First-principles data

1. Hf<sub>2</sub>SrBaO<sub>6</sub> in Cmmm, no. 65: r2SCAN meta-GGA hole mass (harmonic mean over directions) 1.227 m_e
2. NiPt<sub>3</sub>Si<sub>4</sub> in Pm, no. 6, (010) plane strained biaxially by +2%: PET-OMat-S (machine-learned potential) volume 14.7 Å³ per atom
3. MnZrO3 in R-3, on the lattice of MnTiO3: PBE+U largest spin moment on one atom 4.411 μB
4. ordered ZnS<sub>0.75</sub>Se<sub>0.25</sub> in P3m1, no. 156: DFT (PBEsol) lattice constant a 3.832 Å, lattice constant c 12.56 Å, density 4.538 g/cm³, mean distance to the nearest neighbour 2.331 Å
5. In2GaAlAs4 in R3m: PBEsol+D3 volume 25.3 Å³ per atom
6. Pb<sub>3</sub>Sn<sub>3</sub>Si<sub>2</sub> in P3m1, no. 156, -1% uniaxial deformation along [1-100]: DFT (PBE) energy relative to the unstrained cell 0.639 meV/atom, uniaxial stress, positive in tension -0.519 GPa
7. Bi<sub>2</sub>NiO<sub>4</sub> in P4<sub>2</sub>/mbc, no. 135: r2SCAN meta-GGA largest spin moment on one atom 1.660 μB
8. Hg2SnSe2Te in P3m1, at 1.5 GPa: vdW-DF2 density of states within about 0.2 eV of the Fermi level 0.228 states/eV per atom
9. HfSSe, free-standing 2D crystal: DFT (PBEsol) mean distance to the nearest neighbour 2.561 Å, height between the outermost atoms 3.204 Å, lattice constant a 3.649 Å, lattice constant b 6.311 Å, mean distance from the Hf site to its 6 nearest neighbours 2.590 Å
10. NbTaSc<sub>2</sub>O<sub>8</sub> in P2, no. 3, -1.5% uniaxial deformation along [001]: r2SCAN meta-GGA theoretical smallest direct gap 4.219 eV
11. AlTa<sub>8</sub>TiC<sub>6</sub> in P-6m2, no. 187, -2% uniaxial deformation along [11-20]: DFT (PBE) (remark: doubtful: the cells may differ in a second way, such as a distortion that only some of them made, so their differences needn't come from the stated change) mean distance to the nearest neighbour 2.276 Å, shortest distance from Ti to its first shell of neighbours 2.950 Å
12. InCdTeSe in P4/mmm, no. 123: DFT (PBE) density of states within about 0.2 eV of the Fermi level 0.221 states/eV per atom, mean Fermi velocity 11.42 10⁵ m/s